Computed values

AlSnN2Br (I-4m2) / HSE03 / computed energy gap 1.36 eV